Simulation summary

| compound | space group | case | method | result |
|---|---|---|---|---|
| BaWS4 | I-4 | (100) surface | band alignment in G0W0 (on r2SCAN's bands) | G0W0 ionization potential 7.11 eV; electron affinity from one-shot GW 4.33 eV |
| LuInI₄(100) surface | P2/c | - | G0W0@r2SCAN, with the vacuum from r2SCAN | G0W0 ionization potential 6.99 eV; electron affinity from one-shot GW 2.71 eV |
| lanthanum tantalum oxynitride(110) surface | Fmmm | - | band alignment in G0W0 (on r2SCAN's bands) | G0W0 ionization potential 5.27 eV; one-shot GW electron affinity at the most stable facet 3.68 eV |
| Li2CdCl4 | Imma | (101) surface | band alignment in G0W0 (on r2SCAN's bands) | G0W0 ionization potential 8.94 eV; one-shot GW electron affinity at the most stable facet 2.39 eV |
| wurtzite beryllium telluride(10-10) surface | - | - | band alignment in G0W0 (on r2SCAN's bands) | G0W0 ionization potential 6.28 eV; one-shot GW electron affinity at the most stable facet 2.86 eV |
| TlYO2(NO3)2 | P2/c | (010) surface | band alignment in G0W0 (on r2SCAN's bands) | G0W0 ionization potential 9.38 eV; one-shot GW electron affinity at the most stable facet 6.12 eV |
| monazite-type lanthanum orthoarsenate(011) surface | - | - | band alignment in G0W0 (on r2SCAN's bands) | G0W0 ionization potential 9.08 eV; one-shot GW electron affinity at the most stable facet 1.70 eV |
| PbSnF₈(010) surface | Cmmm | - | band alignment in G0W0 (on r2SCAN's bands) | G0W0 ionization potential 13.34 eV; one-shot GW electron affinity at the most stable facet 7.38 eV |
| tetragonal BiOCl | P4/nmm | (001) surface | band alignment in G0W0 (on r2SCAN's bands) | G0W0 ionization potential 8.71 eV; one-shot GW electron affinity at the most stable facet 4.69 eV |
| titanium diphosphate(100) surface | P2₁ | - | band alignment in G0W0 (on r2SCAN's bands) | G0W0 ionization potential 10.73 eV; one-shot GW electron affinity at the most stable facet 5.00 eV |
| NiPdO₄(100) surface | P2/c | - | band alignment in G0W0 (on r2SCAN's bands) | G0W0 ionization potential 8.55 eV; one-shot GW electron affinity at the most stable facet 6.63 eV |
| cubic antiperovskite lithium oxide chloride(100) surface | - | - | band alignment in G0W0 (on r2SCAN's bands) | G0W0 ionization potential 7.38 eV; one-shot GW electron affinity at the most stable facet -0.50 eV |
| Ag₃TaSe₄(110) surface | P-43m | - | band alignment in G0W0 (on r2SCAN's bands) | G0W0 ionization potential 5.66 eV; one-shot GW electron affinity at the most stable facet 3.05 eV |
| TiTa2O7 | I-4m2 | (100) surface | band alignment in G0W0 (on r2SCAN's bands) | G0W0 ionization potential 7.99 eV; one-shot GW electron affinity at the most stable facet 4.67 eV |
| ordered SnTe₀.₂₅Se₀.₇₅(102) surface | Pm | - | band alignment in G0W0 (on r2SCAN's bands) | G0W0 ionization potential 5.40 eV; one-shot GW electron affinity at the most stable facet 4.61 eV |
| In₂O(PO₄) | P-1 | (10-2)-oriented surface | band alignment in G0W0 (on r2SCAN's bands) | G0W0 ionization potential 7.82 eV; one-shot GW electron affinity at the most stable facet 3.68 eV |
| NeArAs₄O₆(010) surface | Cm | - | band alignment in G0W0 (on r2SCAN's bands) | G0W0 ionization potential 7.64 eV; electron affinity from one-shot GW 1.05 eV |
| PbHfF₈(100) surface | Amm2 | - | band alignment in G0W0 (on r2SCAN's bands) | G0W0 ionization potential 13.49 eV; one-shot GW electron affinity at the most stable facet 8.69 eV |
| Au2ZrBr6 | C2/m | (001) surface | band alignment in G0W0 (on r2SCAN's bands) | G0W0 ionization potential 7.12 eV; one-shot GW electron affinity at the most stable facet 4.43 eV |
| TlBiCl₆(001) surface | C2 | - | band alignment in G0W0 (on r2SCAN's bands) | G0W0 ionization potential 8.88 eV; one-shot GW electron affinity at the most stable facet 5.25 eV |